DFT results

Compound & Space group & System & Theory & Remark & Electron effective mass [m₀] & experiment \\
\hline
AgCd2AlS4 & I-42m & - & DFT-PBEsol & - & 0.16 & - \\
Al2 As5 B1 Ga1 In1 & No. 8 & - & TASK & - & 0.32 & - \\
carbon dioxide (CO2) & No. 136 & P = 2 GPa & MGGAC & - & 0.72 & - \\
As1 Ba1 Hf1 O8 P1 & No. 8 & (100)-plane biaxial strain: +2.4%, cell clamped out of plane & DFT-r2SCAN & - & 0.71 & - \\
post-aragonite calcium carbonate & No. 59 & - & DFT-PBEsol & doubtful & 1.88 & - \\
Cl4 Cs1 K2 Tl1 & No. 10 & +0.5% isotropic strain within the (010) plane & DFT (LDA) & - & 0.64 & - \\
Ge1 Li1 Nb1 Ru1 & No. 216 & - & DFT-PBEsol & - & 0.33 & - \\
Ca1 Ge1 Te2 & No. 227 & - & DFT-r2SCAN & - & 0.32 & - \\
Cd1 S2 Se3 Zn4 & No. 44 & - & TM & - & 0.13 & - \\
Al3 In1 P3 Sb1 & No. 25 & +2% [001] uniaxial strain & rev-vdW-DF2 & doubtful & 0.17 & - \\
As2 Ga5 P3 & No. 5 & - & DFT (LDA) & - & 0.07 & - \\
Na3Ba3As2Bi & P-62m & at 3 GPa & DFT-r2SCAN & - & 0.30 & - \\
C10H6P4O4 & No. 69 & - & rVV10 & doubtful: the gap is so narrow that the bands may be inverted & 0.16 & - \\
barium hexafluoronickelate(IV) (BaNiF6) & No. 166 & - & DFT-r2SCAN & doubtful & 2.19 & - \\
Ag1 Gd1 S2 & No. 166 & - & DFT-r2SCAN & - & 1.01 & - \\
P5 Sb1 Sr6 & No. 157 & with the lattice vectors of Ca6SbP5 & GAM & - & 0.37 & - \\
C7H5Br2NO2 & P-1 & - & HSE06+D3(BJ) & doubtful & 4.95 & - \\
Sn3As4 & P-43m & at 3 GPa & WC & - & 0.24 & - \\
As1 K1 Sn1 & No. 186 & (10-10)-plane biaxial strain: +2%, cell clamped out of plane & DFT-r2SCAN & - & 0.11 & - \\
InGa4P2As3 & Imm2 & - & SCAN & - & 0.06 & - \\
Sc3Ga2Al2N7 & R3m & - & DFT-r2SCAN & - & 0.45 & - \\
fcc Ar & Fm-3m & at 1.5 GPa & DFT-r2SCAN & - & 0.53 & Ar (solid, Fm-3m) at ambient pressure: electron mass = 0.5 m_e (from Wannier series of Xe impurity, impurity exciton spectra) \\
F1 I1 Pb1 & - & isolated sheet & GLLB-SC & - & 0.34 & - \\
Rb3 Ta1 Te4 & No. 217 & +2.4% isotropic strain within the (001) plane & DFT-HSE06 & - & 0.81 & - \\